{"compound": "TaN", "space_group": "P-6m2, No. 187", "system": "Ga diffusion via vacancies, on N's site, paired with a vacancy of N", "method": "PBEsol on r2SCAN geometries", "remark": "not checked against measurements; may not be converged with the cell's size", "solute–vacancy binding energy (positive = attractive) [eV]": 0.77}
{"compound": "RuSi", "space_group": "Pm-3m, No. 221", "system": "Li diffusion via vacancies, on Ru's site, paired with a vacancy of Ru", "method": "r2SCAN", "remark": "not checked against measurements", "solute–vacancy binding energy (positive = attractive) [eV]": 0.12}
{"compound": "MoP", "space_group": "P-6m2, No. 187", "system": "Hf diffusion via vacancies, on Mo's site, paired with a vacancy of Mo", "method": "r2SCAN", "remark": "not checked against measurements; a structure wasn't relaxed in its final electronic state", "solute–vacancy binding energy (positive = attractive) [eV]": 0.05}
{"compound": "Ti5Si3", "space_group": "P63/mcm", "system": "Nb migration by the vacancy mechanism, on Ti's site, paired with a vacancy of Ti", "method": "RPBE on r2SCAN geometries", "remark": "not checked against measurements", "solute–vacancy binding energy (positive = attractive) [eV]": 0.06}
{"compound": "WC", "space_group": "P-6m2, No. 187", "system": "Zr diffusion via vacancies, on W's site, paired with a vacancy of W", "method": "RPBE on r2SCAN geometries", "remark": "not checked against measurements; may not be converged with the cell's size", "solute–vacancy binding energy (positive = attractive) [eV]": 0.65}
{"compound": "NiAl", "space_group": "Pm-3m, No. 221", "system": "Bi diffusion via vacancies, starting from Bi on Ni's site and a vacancy of Ni, whose lowest pair has Bi moved to Al's site", "method": "r2SCAN", "remark": "not checked against measurements; may not be converged with the cell's size; the host rearranges differently round the pair and the lone vacancy", "solute–vacancy binding energy (positive = attractive) [eV]": 0.84}
{"compound": "NbB2", "space_group": "P6/mmm, No. 191", "system": "Re diffusion via vacancies, on Nb's site, paired with a vacancy of Nb", "method": "r2SCAN", "remark": "not checked against measurements; the ideal crystal is unstable in this method", "solute–vacancy binding energy (positive = attractive) [eV]": 0.15}
{"compound": "Ti2AlN", "space_group": "P63/mmc, No. 194", "system": "Ge diffusion via vacancies, on Al's site, paired with a vacancy of Al", "method": "optB86b-vdW on r2SCAN geometries", "remark": "not checked against measurements", "solute–vacancy binding energy (positive = attractive) [eV]": 0.20}
{"compound": "Nb4N3", "space_group": "I4/mmm, No. 139", "system": "vanadium diffusion via vacancies, on Nb's site, paired with a vacancy of Nb", "method": "RPBE on r2SCAN geometries", "remark": "not checked against measurements", "solute–vacancy binding energy (positive = attractive) [eV]": -0.02}
{"compound": "VN", "space_group": "P-6m2, No. 187", "system": "Pd diffusion via vacancies, on V's site, paired with a vacancy of V", "method": "r2SCAN", "remark": "not checked against measurements; a structure wasn't relaxed in its final electronic state", "solute–vacancy binding energy (positive = attractive) [eV]": 0.81}
{"compound": "NbN", "space_group": "P-6m2, No. 187", "system": "In diffusion via vacancies, on Nb's site, paired with a vacancy of Nb", "method": "RPBE on r2SCAN geometries", "remark": "not checked against measurements", "solute–vacancy binding energy (positive = attractive) [eV]": 0.48}
{"compound": "HfB2", "space_group": "P6/mmm", "system": "Zn migration by the vacancy mechanism, on Hf's site, paired with a vacancy of Hf", "method": "optB86b-vdW on r2SCAN geometries", "remark": "not checked against measurements; may not be converged with the cell's size", "solute–vacancy binding energy (positive = attractive) [eV]": -0.19}
{"compound": "ScAl", "space_group": "Pm-3m, No. 221", "system": "Ti diffusion via vacancies, on Al's site, paired with a vacancy of Al", "method": "optB86b-vdW on r2SCAN geometries", "remark": "not checked against measurements", "solute–vacancy binding energy (positive = attractive) [eV]": -0.07}
{"compound": "MoSi2", "space_group": "I4/mmm", "system": "Hf migration by the vacancy mechanism, on Mo's site, paired with a vacancy of Mo", "method": "r2SCAN", "remark": "not checked against measurements; may not be converged with the cell's size", "solute–vacancy binding energy (positive = attractive) [eV]": 0.09}
{"compound": "TiSi2", "space_group": "Cmcm, No. 63", "system": "Zr diffusion via vacancies, on Ti's site, paired with a vacancy of Ti, axes a < c < b", "method": "PBEsol on r2SCAN geometries", "remark": "not checked against measurements", "solute–vacancy binding energy (positive = attractive) [eV]": 0.06}
{"compound": "Al3Sc", "space_group": "Pm-3m, No. 221", "system": "Os diffusion via vacancies, on Al's site, paired with a vacancy of Al", "method": "optB86b-vdW on r2SCAN geometries", "remark": "not checked against measurements", "solute–vacancy binding energy (positive = attractive) [eV]": 0.01}